First-principles data

Formula  Space group  Theory  Result
monoclinic Mg6PdZn5  P2/m, monoclinic  r²SCAN  C11 92.1 GPa; C12 73.0 GPa; C13 20.6 GPa; C22 70.2 GPa; C23 53.7 GPa; C33 121 GPa
monoclinic Ba4Fe2WMoO12  C2, monoclinic  r²SCAN+U  occupation n_4d per Mo atom 3.3; centroid of the occupied Mo 4d PDOS (E_VBM = 0) -5.41 eV; occupation n_2p per O atom 5.1; centroid of the occupied O 2p PDOS (E_VBM = 0) -3.51 eV
monoclinic Na3Cr2US6  C2/m, monoclinic  r²SCAN  electric field gradient Vzz at Cr -0.27 ×10²¹ V/m²; Cr-site field-gradient asymmetry parameter 0.02; unsigned quadrupole coupling constant (QCC) of Cr 0.994 MHz; highest NQR transition frequency for Cr 0.497 MHz
tetragonal LaYPd5Ga2  P4/mmm, tetragonal  r²SCAN  heat of formation -0.82 eV per atom
rhombohedral Na2Fe3Cl8  R-3, rhombohedral  r²SCAN+U  C11 51.3 GPa; C12 20.1 GPa; C13 15.7 GPa; C33 48.4 GPa; C44 7.3 GPa; C14 -2.6 GPa
monoclinic Ta2Pd4Pt  C2/m, monoclinic  r²SCAN  volume-normalized absorption cross section of a small nanosphere in water (400–700 nm) 7.5 μm²/μm³; volume-normalized absorption cross section of a small nanosphere in water (700–1350 nm) 3.9 μm²/μm³
rhombohedral NaLaPo2  R-3m, rhombohedral  r²SCAN+rVV10  mean Bader effective charge QB of Na 0.85 e; mean Bader effective charge QB of La 1.68 e; mean Bader effective charge QB of Po -1.27 e
tetragonal NaBa4Al2B8O18Cl3  P42nm, tetragonal  r²SCAN  mean Bader effective charge QB of Na 0.90 e; mean Bader effective charge QB of Ba 1.67 e; mean Bader effective charge QB of Al 2.58 e; mean Bader effective charge QB of B 2.42 e; mean Bader effective charge QB of O -1.65 e; mean Bader effective charge QB of Cl -0.82 e
monoclinic Mg8CuGa2  C2/m, monoclinic  r²SCAN  C44 33.4 GPa; C55 14.6 GPa; C66 24.4 GPa; C15 -9.8 GPa; C25 2.5 GPa; C35 7.0 GPa
monoclinic CH6N8O5  P21/m, monoclinic  r²SCAN+rVV10  Bader volume averaged over C sites 4.4 Å^3; Bader volume averaged over H sites 2.3 Å^3; Bader volume averaged over O sites 15.9 Å^3; Bader volume averaged over N sites 11.5 Å^3
orthorhombic Pd4CuSb  Cmmm, orthorhombic  r²SCAN  interband contribution to ε2 at 3 eV 8.5; interband contribution to ε2 at 5 eV 5.9
Mg4Ga2Al5  P2/m  r²SCAN  calculated band gap 0.00 eV
monoclinic Rb3UF7  Cm, monoclinic  r²SCAN+U  Bader volume averaged over Rb sites 26.2 Å^3; Bader volume averaged over U sites 17.0 Å^3; Bader volume averaged over F sites 17.3 Å^3
orthorhombic LaYTe3  Cmcm, orthorhombic  r²SCAN with spin–orbit coupling  spin-splitting energy ΔE (VB) 0.00 meV; valence-band spin-splitting coefficient α 0.00 eV Å; conduction-band spin splitting 0.00 meV; coefficient α of the linear-in-k spin splitting in the conduction band 0.00 eV Å
C13H18N2O4  P-1  r²SCAN+rVV10  minimum hydrogen–oxygen bond distance d_min 0.97 Å; minimum hydrogen–nitrogen bond distance d_min 1.02 Å; minimum carbon–hydrogen bond distance d_min 1.08 Å; minimum carbon–oxygen bond distance d_min 1.26 Å; minimum carbon–nitrogen bond distance d_min 1.33 Å; dNN(C–C) 1.36 Å
tetragonal Pd3CuAl4  P4/mmm, tetragonal  r²SCAN  bare plasma frequency ωpl 6.94 eV; rms electron group velocity at EF 9.97 ×10⁵ m/s; ρ·λ 10.3 ×10⁻¹⁶ Ω m²; lowest Drude plasma frequency 6.47 eV; ωp,max 7.16 eV; product of resistivity and electron mean free path along the most favourable axis 9.73 ×10⁻¹⁶ Ω m²
monoclinic C6H8O3  P21/c, monoclinic  r²SCAN+rVV10 shifted to the HSE06 gap  index of refraction at 589 nm for light polarized 47° from the c-axis 1.60; b-axis refractive index at 589 nm 1.61; n (λ = 589 nm, E at 25° to a) 1.68
tetragonal PdCuAgAu  P4mm, tetragonal  r²SCAN  DOS at EF with SOC 0.28 per eV per atom
orthorhombic NbVAl  Pnma, orthorhombic  r²SCAN  bare plasma frequency ωpl 2.29 eV; rms electron group velocity at EF 1.94 ×10⁵ m/s; ρ·λ 19.4 ×10⁻¹⁶ Ω m²; lowest Drude plasma frequency 2.10 eV; ωp,max 2.61 eV; product of resistivity and electron mean free path along the most favourable axis 15.2 ×10⁻¹⁶ Ω m²
monoclinic AgAu3Al2  C2/m, monoclinic  r²SCAN  heat of formation -0.23 eV per atom
monoclinic BiIn3Te6  P21/m, monoclinic  r²SCAN+rVV10  heat of formation -0.31 eV per atom
orthorhombic Sc2Pd8P  Immm, orthorhombic  r²SCAN  mean Bader effective charge QB of Sc 1.66 e; mean Bader effective charge QB of Pd -0.43 e; mean Bader effective charge QB of P 0.09 e
orthorhombic Sc5AsSe4  Immm, orthorhombic  r²SCAN  DOS at the Fermi level 0.54 per eV per atom
tetragonal ErPd2Si2  I4/mmm, tetragonal  r²SCAN  interband contribution to ε2 at 0.5 eV 34; interband contribution to ε2 at 0.75 eV 34; interband contribution to ε2 at 1 eV 31; interband contribution to ε2 at 1.25 eV 21; interband contribution to ε2 at 1.5 eV 15; interband contribution to ε2 at 2 eV 11
rhombohedral Cs2NpTa3O12  R-3m, rhombohedral  r²SCAN  Bader volume averaged over Cs sites 37.9 Å^3; Bader volume averaged over Np sites 13.1 Å^3; Bader volume averaged over Ta sites 9.0 Å^3; Bader volume averaged over O sites 15.2 Å^3
InIrO4  P21/c  HSE  conduction-band effective mass along the lightest axis 0.78 m0; electron DOS effective mass 3.3 m0; effective conduction band density of states (300 K) 1.5e+20 cm^-3; hole effective mass mh* 1.5 m0; minimum hole effective mass over all directions 1.1 m0; effective mass of holes mh along the highest-mass direction 2.2 m0
RbSnMoF6  Imma  r²SCAN+U  heat of formation -2.68 eV per atom
monoclinic Ag5In  C2/m, monoclinic  r²SCAN  heat of formation -0.04 eV per atom
orthorhombic WCr2Al  Imm2, orthorhombic  r²SCAN  Bader volume averaged over W sites 20.8 Å^3; Bader volume averaged over Cr sites 12.7 Å^3; Bader volume averaged over Al sites 9.1 Å^3
Y3Mg3Pd2Au  P-62m  r²SCAN  product of resistivity and electron mean free path along the least favourable axis 29.9 ×10⁻¹⁶ Ω m²
orthorhombic Mn2Pd6Cu  Fmmm, orthorhombic  r²SCAN  cell volume per atom 14.4 Å³/atom
Cs2Ce2YS6  C2/m  r²SCAN+rVV10  net magnetic moment μ 0.09 Bohr magnetons per atom